Calculations on a Ni-for-B substitution in BN (space group F-43m, cubic) (charge 0, spin 3/2, about Td symmetry, nucleus: B with 4 N at 1.53 to 1.58 Å, 2.6 Å from the atom with the most spin, mean of 12 alike) with r2SCAN on HSE06 geometries yield a net spin on the atom (in its Voronoi cell) of 0.003 electrons.
With r²SCAN, we obtain for an As dangling bond (backed by two Ga) with added OH near the interface of Al2O3 on As-terminated GaAs(001) (0.7 Å into the GaAs from interface 1, the upper As-terminated (001) face of GaAs against Al2O3) (remark: one site in one model; the passivant doesn't stay bonded at the defect; the defect moves or rebonds away from this site; this method missed its lab check) a O-H bond length (charge state 0) of 0.962 Å, a harmonic O-H stretch wavenumber (charge state 0) of 3765 cm-1, an anharmonic O-H stretch wavenumber (charge state 0) of 3567 cm-1, a harmonic O-D stretch wavenumber (charge state 0) of 2741 cm-1 and an anharmonic O-D stretch wavenumber (charge state 0) of 2636 cm-1.
With LAK on r2SCAN geometries, we obtain for an O atom (bonded to 2 In, 1 Ga and 1 Zn; 3.93 Å from the defect) at an O vacancy holding one H (charge -1; as H on metal; the missing O was bonded to 1 In and 2 Zn; nearest metals Zn at 1.6 Å, Zn at 1.8 Å, In at 1.8 Å, Zn at 2.8 Å and In at 2.9 Å) in amorphous In-Ga-Zn-O (In:Ga:Zn = 1:1:4) (remark: such values missed their lab check; a learned potential made the glass; metals trap two of the electrons, and in HSE06 such forms are almost never as stable as charge +1) a quadrupole coupling C_Q of ¹⁷O of -2.32 MHz.
With PBEsol, we obtain for Mn substituting for Mo at the coincidence interface of tetragonal MoSi2(110) with Ta-terminated WC-type TaN(0001) (one solute atom per 0.71 nm², matched at 4:9 surface cells, rotated by 0.1°, TaN strained by 2.8% and 2.5%) (remark: the same calculation in r2SCAN missed its lab check; an idealized interface, with no sites tried inside the TaN; the conductor would break within itself first) a Rice-Wang change in the work of separation per solute atom (negative if embrittling) (solute on the TaN fracture surface) of 2.27 eV.
With G0W0@ωB97X-D3(BJ)//ωB97X-D3(BJ), we obtain for gaseous TiF4(OMe2) (name: (dimethyl ether)tetrafluorotitanium) (remark: not checked against measurements) a binding energy of occupied level 13 (counted from the highest, with levels of like energy grouped) of 18.0 eV, a binding energy of occupied level 14 (counted from the highest, with levels of like energy grouped) of 22.5 eV, a binding energy of occupied level 15 (counted from the highest, with levels of like energy grouped) of 24.7 eV, a binding energy of occupied level 16 (counted from the highest, with levels of like energy grouped) of 33.3 eV and a binding energy of occupied level 17 (counted from the highest, with levels of like energy grouped) of 35.8 eV.
Calculations on Hf$_{0.5}$Zr$_{0.5}$O$_2$:(Sc,F) in the polar Pca2₁ phase, 3.12% cation-site Sc and 1.56% anion-site F (stress-free, one quasi-random Zr16Hf15ScO63F cell, uniform polarization reversal with the polar and spacer layers swapping roles) with r2SCAN+rVV10 (remark: not checked against measurements; another path to the same state is lower) yield a switching barrier of 102.7 meV per formula unit.
Calculations on aqueous Ge-H bond oxidation with AcOOH as the oxidant in the Ge(GeH$_3$)(SiH$_3$)$_2$-H cluster used to model SiGe (3 further explicit waters, etchant at 1 mol/L, one-step oxidation) with ωB97M-V/SMD//B3LYP-D4 (remark: this method missed its lab check; the change with temperature is unreliable; B3LYP-D4 and ωB97M-V disagree, so the saddle may be misplaced; probably too high, as this functional overestimates saddles with a long O-O bond; ωB97M-V's barriers for Ge and SiGe are far above those from measured etch rates) yield a Gibbs energy barrier at 80 °C (largest rise from the reactants or any minimum reached first) of 128.7 kJ/mol and a log10 of the Eyring rate per bond in s⁻¹ (80 °C, 1 mol/L of etchant) of -6.2.
With HISS, we obtain for C on O's site in HfZrO4 (space group Pc) (on the O site with 2 Hf + 2 Zr neighbours at a mean 2.19 Å, net spin 0 μB at charge +2 and 1 μB at charge +1, in a metastable form at charge +2) (remark: one charge is never the lowest (negative U); the host also self-traps holes; such values missed their lab check) an emission width at 0 K (hole capture at charge +1) of 0.57 eV.